Calculated properties

Within PBEsol, NiAl2 (Fm-3m) is found to have a volume of 15 Å³ per atom.
Within PET-OMat-S (machine-learned potential), trigonal Ga4NPAs2 (P3m1, #156) (P = 2 GPa) is found to have a volume of 19 Å³ per atom.
Within PBEsol, rhombohedral Cd2Cu5S7 (R3m, #160) is found to have a volume of 19 Å³ per atom.
orthorhombic Y4IrTe3 (Cmmm, #65) (P2/m ordering) was studied in r2SCAN, where its volume equals 29 Å³ per atom.
Within MACE-MPA-0 (machine-learned potential), orthorhombic TiNi2Si6 (Immm, #71) (biaxially strained by +1% in the (010) plane) is found to have a volume of 14 Å³ per atom.
orthorhombic MnFeCoNi (Pmmm, #47) (P = 3 GPa) was studied in MACE-MPA-0 (machine-learned potential), where its volume equals 11 Å³ per atom.
Within PBEsol, hexagonal Hf4C2AsSe (P-6m2, #187) is found to have a volume of 15 Å³ per atom.
Within LDA, cubic Si3Ge5 (P-43m, #215) is found to have a volume of 21 Å³ per atom.